First-principles data

| crystal | symmetry | theory | remark | result |
|---|---|---|---|---|
| Tb2CuGe4O12 | P-1, no. 2 | HSE06 hybrid DFT | 4f levels left out | calculated least direct gap 4.49 eV |
| YScMgCo | P4mm, no. 99 | r2SCAN meta-GGA | - | formation energy -0.17 eV/atom |
| InMoO4 | P2_1/c, no. 14 | r²SCAN+U | - | effective density of valence states at 300 K 2.6e+20 per cm³; distance to the next valence band of its spin 0.00 eV; distance to the valence top of the other spin 1.49 eV |
| Cs3BiF6 | P2_1/c, no. 14 | r2SCAN meta-GGA | - | formation energy -2.83 eV/atom |
| Zr4CrZn3 | P4/mmm | r2SCAN meta-GGA | - | mean Bader basin volume (Zr) 16.8 Å³; mean Bader basin volume (Cr) 19.9 Å³; mean Bader basin volume (Zn) 19.9 Å³ |
| SrMg2(PO4)2 | P-3, no. 147 | r2SCAN meta-GGA | - | electron density of states mass 0.51 m_e; effective density of conduction states at 300 K 9.2e+18 per cm³; distance to the next conduction band 2.25 eV; hole mass 9.4 m_e; hole density of states mass 19 m_e; effective density of valence states at 300 K 2.1e+21 per cm³ |
| SrYAgIn | F-43m | r2SCAN meta-GGA | - | shear modulus 16.3 GPa; Young's modulus 44.0 GPa; Poisson ratio 0.35; density 5.91 g/cm³; hydrostatic bulk modulus 47.6 GPa; universal anisotropy index 3.4 |
| FePtSnO6 | P4_2nm, no. 102 | r²SCAN+U | - | plasma frequency 0.84 eV; rms Fermi velocity 1.13 ×10⁵ m/s; resistivity times mean free path 81.3 ×10⁻¹⁶ Ω m²; lowest plasma frequency 0.44 eV; highest plasma frequency 0.98 eV; resistivity times mean free path along best axis 60.8 ×10⁻¹⁶ Ω m² |
| Na2CuAlF7 | Imma, no. 74 | r²SCAN+U | - | formation energy -3.04 eV/atom |
| FePt2Cu | R-3m, no. 166 | r2SCAN meta-GGA | - | states at Fermi level with spin-orbit coupling 0.58 per eV per atom; cohesive energy with spin-orbit coupling 4.89 eV/atom |
| K3CaHP2O8 | C2/m, no. 12 | r2SCAN meta-GGA | - | mean Bader charge (K) 0.87 e; mean Bader charge (Ca) 1.65 e; mean Bader charge (H) 0.64 e; mean Bader charge (P) 3.86 e; mean Bader charge (O) -1.58 e |
| Ca3IrN3 | Cmcm, no. 63 | r2SCAN meta-GGA | - | states at the Fermi level per eV per atom of its element (Ca 3d) 0.31; states at the Fermi level per eV per atom of its element (Ir 5d) 0.73; states at the Fermi level per eV per atom of its element (N 2p) 0.32 |